We ran r²SCAN on cubic Zn₂N (zinc nitride) (Ia-3, No. 206) and found that its formation enthalpy is 0.15 eV atom⁻¹. We ran r2SCAN+U+rVV10 on FeScSb2O6 (Pc) and found that its formation enthalpy is -2.13 eV atom⁻¹. When Cu5InSe4 (P1) is calculated with r2SCAN+rVV10, the formation enthalpy is -0.27 eV atom⁻¹. When YMnBO5 (P-1) is calculated with r2SCAN+U, the formation enthalpy is -2.80 eV atom⁻¹. We ran r2SCAN+rVV10 on CuSc2Te2F4 (C2/m) and found that its formation enthalpy is -2.78 eV atom⁻¹. We ran r²SCAN on monoclinic Tc₅RuSb (technetium ruthenium antimonide) (P2₁/m, No. 11) and found that its formation enthalpy is 0.00 eV atom⁻¹. We ran r2SCAN+U on monoclinic FrFe₂Cl₇ (francium iron chloride) (P2₁/m, No. 11) and found that its formation enthalpy is -1.31 eV atom⁻¹. We ran r²SCAN on hexagonal Lu₄O₅ (lutetium oxide) (P6₃/mmc, No. 194) and found that its formation enthalpy is -3.38 eV atom⁻¹. When tetragonal Cr₂Ge (chromium germanide) (I4/mcm, No. 140) is calculated with r²SCAN, the formation enthalpy is 0.09 eV atom⁻¹. We ran r²SCAN on triclinic Sr₃LaScN₄ (strontium lanthanum scandium nitride) (P1, No. 1) and found that its formation enthalpy is -1.17 eV atom⁻¹. We ran r²SCAN on Nb5B3 (Cmcm) and found that its formation enthalpy is -0.63 eV atom⁻¹. When tetragonal Au₂InScSnTh (P-4m2, No. 115) is calculated with r²SCAN, the formation enthalpy is -0.75 eV atom⁻¹.